Simulation summary

| compound | case | theory | remark | result |
|---|---|---|---|---|
| an O vacancy with added 2 H near the interface of amorphous Al2O3 on amorphous In3GaZn2O8 | 0.4 Å into the amorphous In3GaZn2O8 from interface 1 | HSE06 | one site in one model; one charge is only metastable; the passivant doesn't stay bonded at the defect; includes a wider rearrangement of the stack; this method missed its lab check | ε(+4/+3) − E$_{VBM}$, a-In$_3$GaZn$_2$O$_8$ 4.10 eV |
| Si-doped antipolar orthorhombic Pbca ZrO$_2$ with 6.25% of the cation sites occupied by Si | epitaxially strained to the (001) plane of the polar phase at -3% biaxial strain, in its own lowest-energy orientation, single Zr$_{30}$Si$_2$O$_{64}$ SQS | r2SCAN | not checked against measurements | pseudocubic short-axis length 4.908 Å; intermediate pseudo-cubic cell parameter 5.168 Å; max(a$_{pc}$, b$_{pc}$, c$_{pc}$) 5.252 Å |
| interstitial O at the coincidence interface of Al-terminated θ-CuAl2(001) with TiN(001) | 1 solute per 0.72 nm², 1:4 surface unit cell match, twist angle 0°, TiN strain 0.3% and 0.3% | r2SCAN | this method missed its lab check; an idealized interface, with no sites tried inside the TiN | Δ(2γ_int) per solute atom in the Rice-Wang model, solute on the TiN fracture surface (negative = embrittling) 1.02 eV; solute effect on work of separation, ΔW$_{sep}$ per unit area, solute on the TiN cleavage surface 0.23 J/m² |
| borophosphosilicate glass (Si$_{28}$B$_6$P$_4$O$_{75}$, B:P:Si = 3:2:14) | reaction P=O + H2O → P(OH)-OH of one molecule with one P=O bond, at one 1.45 Å bond picked as typical, with the attacked P bonded to O at 1.45, O at 1.56, O at 1.57 and O at 1.61 Å, and the double bond's O to 1 P, in the product | r²SCAN+rVV10 | the glass is a bond-switching model | net atomic charge on the attacked P (Bader) 3.75 e; Bader charge of the double-bond O -1.39 e; Bader charge of the oxygen from the molecule -1.40 e; q$_{Bader}$(transferred H) 0.67 e |